Computed values

Task: estimate the DFT-HSE06 result for Ag2Br2HgI2 [P1, No. 1] (-0.75% (010) biaxial strain).
Answer: calculated E_gap 2.3 eV

Q: What does LDA+SOC give for TaTe2H [R3m]?
A: The calculated E_gap is 0.9 eV.

Q: What does DFT-r2SCAN give for HgMg2Se8Zn5 [P3m1, No. 156]?
A: The calculated E_gap is 1.0 eV.

Task: estimate the PBEsol+DMFT result for FeMgO2 [I41/amd, No. 141].
Answer: calculated E_gap 3.5 eV